Simulation summary

Q: What does PET-MAD-S 1.6 (machine-learned potential) give for ordered Cs1.5Rb0.5PtCl6 (#115) (+4.5% shear deformation between [001] and [100])?
A: The E$_{strain}$ is 1.702 meV/atom and the shearing stress is 0.392 GPa.

Task: estimate the PET-OMat-S (machine-learned potential) result for ZnHg$_{2}$Pd (Pmm2) (+3% biaxial strain in the (001) plane, other dimensions held).
Answer: E$_{strain}$ 14.47 meV/atom and average in-plane stress (tensile positive) 3.668 GPa

Task: estimate the GFN1-xTB (tight binding) result for ZB indium(III) phosphide (+2% biaxial strain in the (001) plane).
Answer: E$_{strain}$ 4.997 meV/atom and average in-plane stress (tensile positive) 1.500 GPa

Q: What does PET-OMat-S (machine-learned potential) give for ordered Hf$_{0.125}$Ti$_{0.875}$Si (Cm) (-2.4% uniaxial strain along [010], other dimensions held)?
A: The E$_{strain}$ is 7.133 meV/atom and the uniaxial stress σ (positive in tension) is -6.381 GPa.

Q: What does GFN1-xTB (tight binding) give for ruthenium oxide (P4$_{2}$/mnm) (+1% biaxial strain in the (001) plane)?
A: The E$_{strain}$ is 2.141 meV/atom and the average in-plane stress (tensile positive) is 2.836 GPa.

Q: What does GGA-PBEsol give for ordered Si$_{1.5}$Ge$_{0.5}$C (Imm2) (-1.6% uniaxial strain along [100]) (remark: doubtful)?
A: The E$_{strain}$ is 0.892 meV/atom.

Q: What does PET-OMAD-S (machine-learned potential) give for ordered In$_{2}$S$_{2.5}$Se$_{0.5}$ (C2) (+0.5% uniaxial strain along [100])?
A: The E$_{strain}$ is 0.126 meV/atom and the uniaxial stress σ (positive in tension) is 0.353 GPa.

Q: What does PET-OMat-S+D3(BJ) (machine-learned potential) give for Sb4SeTe5 (R-3m) (-2.25% biaxial strain in the (001) plane, other dimensions held)?
A: The E$_{strain}$ is 8.955 meV/atom and the average in-plane stress (tensile positive) is -2.227 GPa.

Task: estimate the GGA-PBE result for WAl4 (Cm) (+0.5% biaxial strain in the (010) plane).
Answer: E$_{strain}$ 0.616 meV/atom and average in-plane stress (tensile positive) 1.261 GPa

Q: What does GGA-PBEsol give for Zn4S3Se (P3m1) (+1% biaxial strain in the (11-20) plane)?
A: The E$_{strain}$ is 1.546 meV/atom and the average in-plane stress (tensile positive) is 1.349 GPa.

Task: estimate the SevenNet-0 (machine-learned potential) result for Ni$_{3}$Pt$_{2}$Co$_{3}$ (Pm) (+3% uniaxial strain along [010]).
Answer: E$_{strain}$ 6.564 meV/atom and uniaxial stress σ (positive in tension) 5.215 GPa

Q: What does GGA-PBEsol give for lead ferrotantalate (Fm$\bar{3}$m) (+2% uniaxial strain along [111]) (remark: not the ground state; doubtful: the cells may be in different spin or electronic states, so their differences needn't come from the stated change)?
A: The E$_{strain}$ is -4.931 meV/atom.

Q: What does PBE+D3 give for Al$_{2}$B$_{2}$N$_{2}$AsP (P$\bar{6}$m2) (+3.6% shear strain between [11-20] and [0001])?
A: The E$_{strain}$ is 0.428 meV/atom and the shearing stress is 0.247 GPa.

Task: estimate the GGA-PBEsol result for indium gallium zinc oxide (R3m) (+1.12% shear strain between [0001] and [1-100]).
Answer: E$_{strain}$ 0.284 meV/atom and shearing stress 0.680 GPa

Task: estimate the PET-MAD-S 1.6 (machine-learned potential) result for MgKSb (P4/nmm) (-4.5% biaxial strain in the (001) plane).
Answer: E$_{strain}$ 22.68 meV/atom and average in-plane stress (tensile positive) -2.747 GPa

Q: What does rigid-ion Morse (force field) give for monoclinic zirconium oxide (+1.6% biaxial strain in the (010) plane, other dimensions held)?
A: The E$_{strain}$ is 6.762 meV/atom and the average in-plane stress (tensile positive) is 5.631 GPa.

Q: What does PET-OMat-S (machine-learned potential) give for ordered Hf$_{0.5}$Ti$_{0.5}$O$_{2}$ (Pc) (-0.5% biaxial strain in the (010) plane)?
A: The E$_{strain}$ is 0.698 meV/atom and the average in-plane stress (tensile positive) is -2.071 GPa.

Task: estimate the r²SCAN result for eta2-CuAl (+4.5% uniaxial strain along [001], other dimensions held) (remark: doubtful).
Answer: E$_{strain}$ 16.07 meV/atom

Task: estimate the LDA result for rhombohedral potassium niobium oxide (-2% uniaxial strain along [0001]).
Answer: E$_{strain}$ 3.508 meV/atom and uniaxial stress σ (positive in tension) -4.570 GPa

Task: estimate the GGA-PBEsol result for Zr$_{3}$N$_{2}$O$_{3}$ (Cmc2$_{1}$) (+1% biaxial strain in the (100) plane).
Answer: E$_{strain}$ 2.266 meV/atom and average in-plane stress (tensile positive) 2.721 GPa

Q: What does LDA give for Na4AsBr (I4/mmm, #139) ((001) in-plane biaxial strain of -3%, no out-of-plane cell relaxation)?
A: The E$_{strain}$ is 8.144 meV/atom and the average in-plane stress (tensile positive) is -1.704 GPa.

Task: estimate the PET-OMat-S (machine-learned potential) result for AlGaInN$_{3}$ (P3m1) (+0.75% biaxial strain in the (0001) plane).
Answer: E$_{strain}$ 1.466 meV/atom and average in-plane stress (tensile positive) 2.351 GPa

Task: estimate the WC result for ZnGaPS (R3m) (-0.5% biaxial strain in the (0001) plane).
Answer: E$_{strain}$ 0.546 meV/atom and average in-plane stress (tensile positive) -0.882 GPa

Task: estimate the r²SCAN result for WCrO6 (P4/mmm) (-3% biaxial strain in the (001) plane, other dimensions held).
Answer: E$_{strain}$ 51.44 meV/atom and average in-plane stress (tensile positive) -22.77 GPa